DFT results

We ran DD-PBE0 on HSE06 geometries on Sn on As's site in zinc-blende GaAs in F-43m (charge 0, spin 1/2, about C1 symmetry, nucleus: As with 4 Ga at 2.45 to 2.47 Å, 4.05 Å from the atom with the most spin) (remark: probably depends on the cell's size; sensitive to the k-mesh; the isotropic part lacks core polarization) and found that its isotropic ⁷⁵As hyperfine coupling a is 10.5 MHz and its axial ⁷⁵As hyperfine coupling b (A∥ = a + 2b) is 19.3 MHz.